Simulation summary

- bare amorphous Al2O3, reaction AlCl3(NH3)2* + 3 H* (on O) → Al vacancy holding 3 H + AlCl3(NH3)2(g) at a top Al atom (originally bonded to 3 O), 1.11 nm² cell: rev-vdW-DF2//r2SCAN+rVV10 (remark: not checked against measurements; one patch of a glass that a learned potential made) desorption energy of the etching product 2.35 eV
- AlOF in the amorphous phase, reaction Al(acac)2* + F* → Al vacancy + AlF(acac)2(g) at a top Al atom (originally bonded to 4 F and 2 O), for a reconstructed variant of the surface, lateral cell area 1.39 nm²: r2SCAN+rVV10 (remark: not checked against measurements; a state may be metastable; one site of one small amorphous model) desorption energy of the etching product 4.98 eV
- HfF4 in the amorphous phase, reaction Hf(HCOO)2* + 2 F* → Hf vacancy + HfF2(HCOO)2(g) at a top Hf atom (originally bonded to 6 F), simulation cell with a 1.39 nm² cross-section parallel to the surface: RPBE//r2SCAN+rVV10 (remark: not checked against measurements; one site of one small amorphous model) desorption energy of the etching product 0.79 eV
- Cl-covered monoclinic HfO2(-111), 9.2 Cl atoms/nm², reaction Hf(dmae)2* + 2 Cl* → Hf vacancy + HfCl2(dmae)2(g) (dmae = 2-dimethylaminoethoxide) at a top Hf atom (originally bonded to 4 O and 3 Cl), simulation cell with a 1.31 nm² cross-section parallel to the surface: HSE06-D3(BJ)//r2SCAN+rVV10 (remark: not checked against measurements; includes the strain of a crowded layer; may include a rearrangement of the surface) desorption energy of the etching product 2.47 eV
- MgF2 surface with (110) orientation, reaction Mg(CO)* + 2 F* → Mg vacancy + MgF2(CO)(g) at a top Mg atom (originally bonded to 5 F), simulation cell with a 1.58 nm² cross-section parallel to the surface: ωB97M-V//r2SCAN+rVV10 (remark: not checked against measurements) desorption energy of the etching product 6.06 eV
- CuI surface with (110) orientation, reaction Cu* + I* → Cu vacancy + CuI(g) at a top Cu atom (originally bonded to 3 I), simulation cell with a 1.52 nm² cross-section parallel to the surface: rev-vdW-DF2//r2SCAN+rVV10 (remark: not checked against measurements; includes a rearrangement of the surface; the vacancy's form may be peculiar to r2SCAN+rVV10) desorption energy of the etching product 3.17 eV
- fluorinated β-Ga2O3(010) with 11.6 F/nm², reaction Ga(THF)* + 3 F* → Ga vacancy + GaF3(THF)(g) at a top Ga atom (originally bonded to 3 F and 2 O), simulation cell with a 1.37 nm² cross-section parallel to the surface: HSE06-D3(BJ)//r2SCAN+rVV10 (remark: not checked against measurements; the surface is metastable, as it has a lower form) desorption energy of the etching product 4.70 eV
- fluorinated ZnO(10-10) in the wurtzite structure, 11.9×10¹⁴ F/cm², reaction Zn(PMe3)* + 2 F* → Zn vacancy + ZnF2(PMe3)(g) at a top Zn atom (originally bonded to 4 F and 1 O), simulation cell with a 1.34 nm² cross-section parallel to the surface: rev-vdW-DF2//r2SCAN+rVV10 (remark: not checked against measurements; a state may be metastable; the surface is metastable, as it has a lower form) desorption energy of the etching product 2.38 eV
- NiCl2 surface with (10-14) orientation, reaction Ni(OCH3)2* → Ni vacancy + Ni(OCH3)2(g) at a top Ni atom (originally bonded to 5 Cl), simulation cell with a 1.44 nm² cross-section parallel to the surface: RPBE//r2SCAN+rVV10 (remark: not checked against measurements) desorption energy of the etching product 1.29 eV
- five-coordinate site of α-AlF3(01-12), reaction Al(acac)3* → Al vacancy + Al(acac)3(g) at a top Al atom (originally bonded to 5 F), simulation cell with a 1.92 nm² cross-section parallel to the surface: RPBE//r2SCAN+rVV10 (remark: not checked against measurements; a state may be metastable) desorption energy of the etching product -0.28 eV
- SnF4 surface with (001) orientation, reaction SnH* + 3 F* → Sn vacancy + SnHF3(g) at a top Sn atom (originally bonded to 6 F), simulation cell with a 1.65 nm² cross-section parallel to the surface: RPBE//r2SCAN+rVV10 (remark: not checked against measurements; a state may be metastable) desorption energy of the etching product 1.47 eV
- LaF3 surface with (0001) orientation, reaction La(NMe2)3* → La vacancy + La(NMe2)3(g) at a top La atom (originally bonded to 9 F), simulation cell with a 1.33 nm² cross-section parallel to the surface: ωB97M-V//r2SCAN+rVV10 (remark: not checked against measurements; a state may be metastable) desorption energy of the etching product 5.47 eV
- GaF3(01-12) with a single GaF3 unit added, reaction Ga(CH3)3* → Ga(CH3)3(g) at the added Ga atom (originally bonded to 6 F), simulation cell with a 2.01 nm² cross-section parallel to the surface: HSE06-D3(BJ)//r2SCAN+rVV10 (remark: not checked against measurements; a state may be metastable) desorption energy of the etching product 1.92 eV
- InF3 surface with (01-12) orientation, reaction InH* + 2 F* → In vacancy + InHF2(g) at a top In atom (originally bonded to 6 F), simulation cell with a 1.17 nm² cross-section parallel to the surface: rev-vdW-DF2//r2SCAN+rVV10 (remark: not checked against measurements; a state may be metastable) desorption energy of the etching product 3.22 eV
- bare (111) facet of bixbyite-structured In2O3, reaction InCl3(N2H4)2* + 3 H* (on O) → In vacancy holding 3 H + InCl3(N2H4)2(g) at a top In atom (originally bonded to 5 O), simulation cell with a 1.78 nm² cross-section parallel to the surface: r2SCAN+rVV10 (remark: not checked against measurements; a state may be metastable) desorption energy of the etching product 3.37 eV
- fluorinated anatase TiO2(101), with 10.3 F per nm², reaction Ti(CH3)3* + F* → Ti vacancy + TiF(CH3)3(g) at a top Ti atom (originally bonded to 4 O and 2 F), 1.16 nm² cell: rev-vdW-DF2//r2SCAN+rVV10 (remark: not checked against measurements; a state may be metastable) desorption energy of the etching product 1.46 eV
- HfF4 surface with (100) orientation, reaction Hf(Me2amd)3* + F* → Hf vacancy + HfF(Me2amd)3(g) (Me2amd = N,N'-dimethylacetamidinate) at a top Hf atom (originally bonded to 6 F), simulation cell with a 1.52 nm² cross-section parallel to the surface: rev-vdW-DF2//r2SCAN+rVV10 (remark: not checked against measurements; a state may be metastable) desorption energy of the etching product 3.15 eV
- β-ZrF4(100) with one extra ZrF4 unit, reaction Zr(OCH3)* + 3 F* → ZrF3(OCH3)(g) at the added Zr atom (originally bonded to 6 F), simulation cell with a 1.54 nm² cross-section parallel to the surface: r2SCAN+rVV10 (remark: not checked against measurements; a state may be metastable) desorption energy of the etching product 2.38 eV
- CoCl2 surface with (10-14) orientation, reaction Co(THF)2* + 2 Cl* → Co vacancy + CoCl2(THF)2(g) at a top Co atom (originally bonded to 5 Cl), simulation cell with a 1.49 nm² cross-section parallel to the surface: rev-vdW-DF2//r2SCAN+rVV10 (remark: not checked against measurements) desorption energy of the etching product 1.57 eV
- ZnF2(110), reaction Zn(NH3)* + 2 F* → Zn vacancy + ZnF2(NH3)(g) at a top Zn atom (originally bonded to 5 F), 1.65 nm² cell: HSE06-D3(BJ)//r2SCAN+rVV10 (remark: not checked against measurements) desorption energy of the etching product 4.18 eV
- MgCl2 surface with (10-14) orientation, reaction Mg(NMe3)2* + 2 Cl* → Mg vacancy + MgCl2(NMe3)2(g) at a top Mg atom (originally bonded to 5 Cl), simulation cell with a 1.56 nm² cross-section parallel to the surface: HSE06-D3(BJ)//r2SCAN+rVV10 (remark: not checked against measurements; a state may be metastable) desorption energy of the etching product 2.18 eV
- CaF2 surface with (111) orientation, reaction CaBr* + F* → Ca vacancy + CaFBr(g) at a top Ca atom (originally bonded to 7 F), simulation cell with a 1.52 nm² cross-section parallel to the surface: HSE06-D3(BJ)//r2SCAN+rVV10 (remark: not checked against measurements) desorption energy of the etching product 6.44 eV
- Cu(111) with an adatom, reaction Cu(tfac)* → Cu(tfac)(g) (tfac = trifluoroacetylacetonate) at the added Cu atom (originally bonded to 3 Cu), simulation cell with a 1.37 nm² cross-section parallel to the surface: r2SCAN+rVV10 (remark: not checked against measurements) desorption energy of the etching product 2.73 eV
- Ru(0001) with an adatom, reaction Ru(acac)* → Ru(acac)(g) at the added Ru atom (originally bonded to 3 Ru), simulation cell with a 1.57 nm² cross-section parallel to the surface: RPBE//r2SCAN+rVV10 (remark: not checked against measurements; another spin state is close in energy; its electronic state is in doubt) desorption energy of the etching product 3.62 eV